Computed values

HSE06 + SOC predicts that electrons in beta-Al2TiO5 in Cmcm has a Seebeck coefficient S at T = 900 K and doping concentration 1e+18 cm⁻³ of -807 uV/K, a Seebeck coefficient S at T = 900 K and doping concentration 1e+19 cm⁻³ of -609 uV/K, a Seebeck coefficient S at T = 900 K and doping concentration 1e+20 cm⁻³ of -412 uV/K and a Seebeck coefficient S at T = 900 K and doping concentration 1e+21 cm⁻³ of -227 uV/K.

HSE06 + SOC gives p-type carriers in Sr$_{2}$PdTiO$_{6}$ in I4/m a Seebeck coefficient S at T = 300 K and doping concentration 1e+18 cm⁻³ of 753 uV/K, a Seebeck coefficient S at T = 300 K and doping concentration 1e+19 cm⁻³ of 555 uV/K, a Seebeck coefficient S at T = 300 K and doping concentration 1e+20 cm⁻³ of 360 uV/K and a Seebeck coefficient S at T = 300 K and doping concentration 1e+21 cm⁻³ of 181 uV/K.

r²SCAN+U and HSE06 predicts that BaSr$_{2}$Mn$_{2}$Si$_{4}$O$_{14}$ in C2 has an ion-clamped dielectric constant of 3.17, an ionic permittivity of 5.80, an index of refraction (n) of 1.78, a birefringence Δn of 0.091, a reflectivity below the band gap of 0.079 and an electronic contribution to the polarizability of 29.5 Å³ per formula unit. As measured, BaSr2Mn2Si4O14 (C2) has a refractive index of 1.792 (taikanite, at 589 nm, middle principal value).

r²SCAN gives Zn$_{2}$SnGeN$_{4}$ in I-4 a maximum longitudinal piezoelectric stress coefficient of 0.55 C/m², a maximum longitudinal piezoelectric strain coefficient of 2.3 pC/N, a highest piezoelectric d constant for shear deformation of 4.1 pC/N, a hydrostatic piezoelectric strain coefficient (magnitude) of 0.0 pC/N, a maximum longitudinal piezoelectric voltage coefficient of 22.7 mV m/N and a largest electromechanical coupling k_t² of 0.9 %.